Crystal; Symmetry; Functional; Remark; Result
Sc5Co2IrIn2; P4/mbm; DFT-r2SCAN; -; "EFG V_zz (Co) 5.20 ×10²¹ V/m²; asymmetry parameter η of the Co EFG tensor 0.90; magnitude of C_Q(Co) 52.8 MHz; highest ν_NQR(Co) 10.3 MHz; EFG V_zz (In) -6.78 ×10²¹ V/m²; asymmetry parameter η of the In EFG tensor 0.45"
BaZnBe2F8; No. 12; DFT-r2SCAN; -; formation energy from the elements -3.46 eV atom⁻¹
Ag2AuAlF6; No. 12; DFT-r2SCAN; -; "number of 2p electrons per fluorine atom in filled states 5.7; fluorine 2p band centre (filled states only, valence band top at zero) -4.43 eV"
ordered TaW0.25Mo0.75; No. 47; DFT-r2SCAN; -; "average net Bader charge per Ta atom 0.60 e; average net Bader charge per W atom -0.78 e; average net Bader charge per Mo atom -0.54 e"
CsKMoSe4; P21/m; r2SCAN+rVV10; -; energy spacing of the two uppermost valence bands 0.01 eV
Ba3Mg2Sn9; No. 71; DFT-r2SCAN; -; "lightness in the CIE L*a*b* color space 81; CIELAB a* 1; CIE b* 0.00; C*_ab 1"
Mg2AgGaAl; No. 11; DFT-r2SCAN; -; incompressibility 63 GPa
Sc2CoCuGa4; No. 38; DFT-r2SCAN; -; average interband contribution to Im(ε) in the 800–2500 nm range 29
ThOsH6; R-3m; DFT-r2SCAN; -; "in-plane (ab) electron effective mass 1.1 mₑ; electron effective mass along c 0.90 mₑ"
Pr3Os2O10; No. 12; DFT-r2SCAN; 4f levels left out; theoretical band gap including spin-orbit coupling 0.00 eV
HfTiMoZn; No. 99; DFT-r2SCAN; -; "elastic constant C11 215 GPa; elastic constant C12 117 GPa; elastic constant C13 96.4 GPa; elastic constant C33 173 GPa; elastic constant C44 31.3 GPa; elastic constant C66 62.1 GPa"
Nb5V2Mo5; No. 12; DFT-r2SCAN; -; average volume per atom 16.1 A^3/atom
CaAu2Al3; No. 12; DFT-r2SCAN; -; elastic constant C46 -1.2 GPa
NiInTaSe3; No. 11; DFT-r2SCAN; -; "mean energy of the filled tantalum 5d states measured from the Fermi level -3.69 eV; number of 4p electrons per selenium atom in filled states 4.5; mean energy of the filled selenium 4p states measured from the Fermi level -4.19 eV"
Pu3As2O2; C2/m; DFT-r2SCAN; -; "distance between the nearest plutonium and oxygen atoms 2.27 Å; distance between the nearest plutonium and arsenic atoms 2.85 Å"
Rh2CuIn; P4/mmm; DFT-r2SCAN; -; formation energy from the elements -0.19 eV atom⁻¹